DFT results

Al2 In1 N1 Sb2 (space group Cm) was studied in PET-OMat-S (machine-learned potential), where its volume equals 23.7 Å³/atom.

Within PBEsol, Al4SnC2Se (space group P-6m2) (on the lattice of Sc4SnC2Se) is found to have a density of states within about 0.2 eV of the Fermi level of 0.203 states/eV per atom.